DFT results

We ran HSE06 on As substituting for N (next to 3 In, 2 Sc and 1 Y) in Y2ScInN4 (Pmm2) (1 in 16) and found that its computed maximum gap around the Fermi energy is 1.139 eV and its computed HOMO-LUMO gap is 1.139 eV.
When Cr2RhN (11-20) (R3m) (6.7 Å film) is calculated with r2SCAN, the work function Φ is 4.0 eV.
We ran PBEsol on the (10-10) surface of FrRb2Br3 (P-3m1) (12.8 Å film) and found that its ionisation energy is 4.8 eV.
When a Va_N⁰ center (site 3 of 8) in InGaAl2N4 (Pm) (32-atom cell, from the pure elements) is calculated with HSE06 (remark: doubtful: it includes the strain energy of another functional's geometry), the defect formation energy is 4.7 eV.